Calculated properties

With PBEsol on r2SCAN+rVV10 geometries, we obtain for Y_Hf–V_O complex at the 180° (010) domain wall in orthorhombic Pca2_1 Hf0.5Zr0.5O2 (with the tetragonal pattern reversed and the polar layers in register, which is locally Pbca, cations ordered in planes that alternate along c, charge +1, defect at (0, 0, 0) and (-0.25, -0.25, 0.25) of the non-polar parent's cell, 3-fold O site, one defect per 53 Å² of wall) (remark: not checked against measurements; uncorrected for its images' field, which can attract the wall; the defect changes its form as the wall passes) an absolute value of the defect energy difference between the two domains of 0.000 eV.
With ωB97M-V//ωB97X-D3(BJ), we obtain for gaseous GeBr2 (name: dibromogermylene) a Br 4p AO contribution to the ionized MO (vertical ionization) of 61 %, a Ge 4s AO contribution to the ionized MO (vertical ionization) of 20 %, a Ge 4p AO contribution to the ionized MO (vertical ionization) of 17 % and a root-mean-square radius of the orbital emptied on vertical ionisation of 2.1 Å.
Calculations on the nitrogen interstitial (N(i)) in WO3 (P21/c) (atoms exchanged with reservoirs of the pure elements) with r2SCAN with HSE06 band edges (remark: a lower state may be missing; not checked against measurements) yield an E_form (E_F at midgap) of 1.50 eV and an energetically most favorable charge state, Fermi level halfway between VBM and CBM of 3 e.
Calculations on a free-standing (101) film of 4 cation layers cut from anatase (I41/amd) TiO2 (2×1 cell, with 4 H2O taken up on each face per 39 Å² cell) with r2SCAN on r2SCAN+rVV10 geometries (remark: not checked against measurements; some molecules are loosely bound and turn easily; sensitive to the arrangement of H) yield a magnitude of the vacuum-level step across the film of 0.01 eV.
With r2SCAN+rVV10, we obtain for the band of the in-plane vibration of H bonded to three Mo (mixed with the up-and-down vibration of H bonded to three Mo; the higher in wavenumber of 2 such; one mode per cell) at the reacting site before the step F* + H* → HF (earlier: HF dissociates at a bond to H) on bare Mo(110) surface (1.1 nm² supercell) (remark: not checked against measurements) an out-of-plane IR intensity per cell of 0.8 km/mol.
Calculations on an Zr adatom on free-standing bicrystalline graphene with a pentagon-heptagon tilt boundary, θ = 21.8° (in its adsorbed configuration) with r2SCAN+rVV10 yield a net atomic charge of Zr from Bader analysis of 1.40 e and a shortest zirconium–carbon distance of 2.33 Å.
Calculations on a Ga vacancy near the interface of Al2O3 on GaN(0001) (1.6 Å into the GaN from interface 2, the N face, (000-1), of GaN against Al2O3, at a site bonded to 4 N, Fermi level at the VBM of GaN, against α-Ga) with r2SCAN (remark: one site in one model; not converged with the cell's size; not checked against measurements) yield a defect formation energy E_f for q = -3 of 11.63 eV.
With r2SCAN+rVV10, we obtain for the reaction Al-O + H2O → Al-OH + H-O of one molecule with one Al-O bond in Zr2Al2O7 in non-crystalline form (at one 1.81 Å bond between the attacked Al (bonded to 5 O) and the leaving O (bonded to 1 Al and 2 Zr, at 101° and 125° to the bond), selected for its low transition state) (remark: not checked against measurements; a learned potential made the glass; other bonds change too; the search is unsure in glasses with a metal) a pre-reaction complex (PRC) formation energy from the free gas molecule and the empty glass host of -0.01 eV.
Calculations on polar orthorhombic (Pca21) Hf0.25Zr0.75O2 with Ce on 6.25% of the cation sites (stress-free, one quasi-random Zr23Hf7Ce2O64 cell) with PBEsol (remark: not checked against measurements) yield a bulk modulus (Voigt–Reuss–Hill average) of 208 GPa and a shear modulus (Voigt–Reuss–Hill average) of 101 GPa.
With a collision-limit estimate on ωB97M-V//PBE0-D3(BJ), we obtain for the gas-phase reaction Ge(NMe2)3 → Ge(NMe2)2 + NMe2 (remark: not checked against measurements) a common logarithm of an upper bound on the high-pressure-limit rate constant in s⁻¹ at 200 °C of 8.5, a common logarithm of an upper bound on the high-pressure-limit rate constant in s⁻¹ at 300 °C of 10.4 and a common logarithm of an upper bound on the high-pressure-limit rate constant in s⁻¹ at 400 °C of 11.7.
Calculations on the reaction [C2H5O]* + Mo(NtBu)2(NMe2)2 → NMe2* + [C2H5O]Mo(NtBu)2(NMe2) (Mo(NtBu)2(NMe2)2 = bis(tert-butylimido)bis(dimethylamido)molybdenum) at a full inhibitor layer of ethanol (bound by EtOH + OH* → C2H5O* + H2O; 5.4 per nm²), less one molecule per cell, on amorphous Al2O3 with 7.2 OH per nm² (1.11 nm² cell) with optB88-vdW//r2SCAN+rVV10 (remark: not checked against measurements; from a constrained structure, not a true saddle; one patch of a glass that a learned potential made; the constraint may raise the top; the slab has a lower form) yield an energy of the transition state with respect to the separated reactants of 0.48 eV.
Calculations on wz-AlN with a cation-site Lu concentration of 8.33% ((0001) epitaxial film, biaxial strain of +3%, alloy modelled by one Al44Lu4N48 SQS, spatially uniform P reversal passing through hexagonal BN-like layers) with r2SCAN (remark: not checked against measurements) yield a polarization switching barrier of 204.1 meV per formula unit, an E_reversed − E_initial (dopants fixed in place) of 0.3 meV per formula unit and a switched charge density along c divided by two (P_s) of 113.1 μC/cm2.
Calculations on gaseous AlCl3(NMe3) (name: trichloro(trimethylamine)aluminium) with binary-encounter-Bethe (BEB) theory on Hartree-Fock orbitals with an ωB97M-V threshold (remark: not checked against measurements) yield a Maxwellian EII rate coefficient at kT_e = 2 eV of 3e-16 m³/s, a Maxwellian EII rate coefficient at kT_e = 3 eV of 3.1e-15 m³/s, a Maxwellian EII rate coefficient at kT_e = 5 eV of 2.4e-14 m³/s and a Maxwellian EII rate coefficient at kT_e = 10 eV of 1.4e-13 m³/s.
Calculations on the reaction Ru(acac)(CO)2* → Ru(acac)(CO)* + CO* on Ru(10-15) (acac: acetylacetonate) with RPBE//rev-vdW-DF2 (remark: this method puts whole depositions too far uphill) yield a reaction energy E_rxn, non-interacting separate adsorbates of -0.28 eV.
Calculations on Ba-doped tetragonal (P42/nmc) Hf0.5Zr0.5O2 with Ba on 3.12% of cation sites and compensating vacancies on 1.56% of O sites (lattice-matched to the polar phase's (001) plane under +2% biaxial strain, own minimum-energy orientation, cation disorder from a single Zr16Hf15BaO63 SQS) with r2SCAN+rVV10 (remark: not checked against measurements; the tetragonal cell is distorted, and is tetragonal only on average) yield a mean optical dielectric constant of 4.80.
With r2SCAN+rVV10, we obtain for the ligand transfer F* + SiCl4 → Cl* + SiFCl3, which hands Cl to a top In atom (originally bonded to 6 F) on InF3(01-12) (surface unit cell of 1.17 nm²) (remark: this method missed its lab check on barriers) an activation energy from the adsorbed state of 0.34 eV, an E_TS − E_separated reactants of -0.13 eV, a barrier for the reverse step, starting from the adsorbed products of 0.93 eV and an overall barrier including desorption (largest rise from any state to a later one) of 0.34 eV.
Calculations on fcc Rh(110) with a thin Al2O3 capping layer generated by melt-quench (49 atoms/nm² layer, averaged over 2 samples, 123 Å² surface cell) with r2SCAN + Boltzmann transport (remark: this method missed its lab check; a learned potential made the layer) yield a drift-momentum loss fraction 1 − p on electron scattering (specular = 0) of 0.746, a surface-scattering contribution to the resistivity–thickness product per surface, thick-film limit, averaged over current directions of 4.46 μΩ cm nm, a thickness-normalized surface resistivity contribution, Δρ·t per surface, thick film, [1-10] current direction of 3.44 μΩ cm nm and a thickness-normalized surface resistivity contribution, Δρ·t per surface, thick film, [001] current direction of 5.48 μΩ cm nm.
Calculations on an isolated pair of neutral Sc and Ir atoms (lowest electronic state found, relative to the separate atoms) with scalar-relativistic PBE0 (remark: not checked against measurements; lacks spin-orbit coupling, which matters here) yield an E_int at R = 1 Å of 133.3 eV, an E_int at R = 1.1 Å of 79.22 eV, an E_int at R = 1.2 Å of 45.92 eV, an E_int at R = 1.3 Å of 25.18 eV, an E_int at R = 1.4 Å of 12.35 eV and an E_int at R = 1.5 Å of 4.557 eV.
With transition-state theory on rev-vdW-DF2//r2SCAN+rVV10, we obtain for TiI4 adsorbed on non-crystalline Si3N4 with 4.3 surface NH2 and 4.3 surface NH per square nanometer (1.16 nm² surface unit cell) (remark: not checked against measurements; one patch of a glass that a learned potential made; the slab has a lower form) an Arrhenius E_a for molecular desorption at 250 °C of 1.00 eV, a decadic logarithm of the molecular desorption rate constant in s⁻¹ at 150 °C of 6.0, a decadic logarithm of the molecular desorption rate constant in s⁻¹ at 250 °C of 8.3, a decadic logarithm of the molecular desorption rate constant in s⁻¹ at 350 °C of 9.8 and a decadic logarithm of the molecular desorption rate constant in s⁻¹ at 450 °C of 10.9.
Calculations on an added oxygen atom in amorphous Ru50Ta50 (in one cell, at the highest saddle of the easiest endless path, with nearby atoms Ta 2.00, Ta 2.04, Ru 2.10 Å away) with r2SCAN (remark: a learned potential made the glass) yield an imaginary vibrational frequency of O in the fixed host (lowest of three modes) of 218 cm⁻¹, a frequency of the second-lowest of the three oxygen vibrational modes with the host held fixed of 469 1/cm and a highest of the three local vibrational mode (LVM) frequencies of O in the frozen host of 548 1/cm.
With PBE0-D3(BJ)//ωB97X-D3(BJ), we obtain for the reaction ZrF4(OH2)(g) + e⁻ → ZrF3(OH2)(g) + F⁻(g) (remark: not checked against measurements) a 0 K thermochemical threshold energy of 3.36 eV.
Calculations on the Σ3 (112)[1-10] symmetric tilt grain boundary in bcc Fe with RPBE (remark: the same calculation in r2SCAN missed its lab check; sensitive to the k-points) yield a specific grain boundary energy of 0.386 J m-2.
Calculations on the F dopant at the O site of amorphous In-Ga-O with cation ratio In:Ga = 1:5 (mean over 7 sites with 3 Ga around the replaced O) with HSE06 (remark: a learned potential made the glass; not checked against measurements) yield a reaction energy ΔE for V_O (charge 0) + ½F2 → filled site (charge +1) with E_F at the conduction band minimum (negative if favourable) of -3.98 eV and a reaction energy ΔE for V_O (charge +2) + ½F2 → filled site (charge +1) with E_F at the conduction band minimum (negative if favourable) of -4.69 eV.
Calculations on reacted ClF3 (split into Cl (on Ta) and 3 × F (on Ta)) on clean c-TaN(100) with a distorted structure (at a coverage of 0.65/nm²) with r2SCAN on r2SCAN+rVV10 geometries (remark: the thin slab distorts; the surface is metastable, as it has a lower form; other products may be lower) yield a Φ (with adsorbate) of 4.50 eV.
With r2SCAN+rVV10, we obtain for a Si dangling bond (backed by two Si and one Ge) near the interface of SiO2 on Si0.5Ge0.5(001) strained to Si (0.8 Å into the Si0.5Ge0.5 from interface 2, total charge 0, reaction: Si• + HF → Si-F + H) (remark: one path at one site in one model; the released atom ends up bonded, not free; not checked against measurements) an E_IS relative to neutral DB + HF(g) of -0.27 eV, a transition-state energy relative to the isolated neutral dangling bond and gas-phase HF of 0.95 eV, a FS energy referenced to the separated reactants, neutral dangling bond and gas-phase HF of -1.13 eV and an E(separated products) − E(separated reactants) of 0.25 eV.
Calculations on wz-GaN with a cation-site Sc concentration of 41.7% ((0001) film, -2% epitaxial strain, one Ga28Sc20N48 SQS supercell, single-domain state) with r2SCAN+rVV10 (remark: this method missed its lab check) yield a d33,eff of a clamped film along the film normal of 4.82 pm/V.
With LAK, we obtain for interstitial O in a stack of amorphous Al2O3 between TiN(001) electrodes with 5.2 more O per nm² (3.2 Å inside the electrode from interface 1, 8.6×10¹³ per cm²) (remark: one site in one model) an oxygen Bader charge of -1.17 e.
With r2SCAN with semicore states, we obtain for a Zn atom (bonded to 4 O at 1.95 to 2.05 Å) (the higher in coupling of 2 such) in amorphous In-Zn mixed oxide with a molar In-to-Zn ratio of 1:3 (quenched structure 4, no defects) (remark: such values missed their lab check; a learned potential made the glass) a ⁶⁷Zn quadrupolar coupling constant C_Q of 19.6 MHz.
Calculations on the extrinsic (extra-plane) stacking fault on (0001) in Mg (P63/mmc) with PBEsol on r2SCAN geometries (remark: not checked against measurements) yield a planar fault energy of 56.5 mJ/m².
Calculations on the etch reaction NiCl2(s) + en(g) → NiCl2(en)(g) (en = ethylenediamine) of bulk solid NiCl2 (R-3m) with rev-vdW-DF2//r2SCAN+rVV10 (remark: only r2SCAN+rVV10 has a lab check's verdict) yield an energy change of the overall reaction per etched atom of 0.14 eV.
With HSE06 (relaxed in HSE06), we obtain for F on O's site in amorphous In2O3 (at an O site originally bonded to In at 2.12 Å, In at 2.13 Å, In at 2.26 Å, In at 2.36 Å) (remark: a learned potential made the glass; not checked against measurements; one site in one model) a reaction energy ΔE for V_O (charge 0) + ½F2 → filled site (charge +1) with E_F at the conduction band minimum (negative if favourable) of -4.63 eV and a reaction energy ΔE for V_O (charge +2) + ½F2 → filled site (charge +1) with E_F at the conduction band minimum (negative if favourable) of -4.22 eV.
With r2SCAN on r2SCAN+rVV10 geometries, we obtain for reacted CO (turned into CHO2 (with OH from the slab, on In and Zn)) on amorphous InGaZnO4 with 6.9 OH per nm² (coverage 0.86 per nm²) (remark: one small patch, and a learned potential made the glass; the surface is metastable, as it has a lower form; other products may be lower) a vacuum level with the adsorbate relative to that of the adsorbate-free surface of -0.11 eV.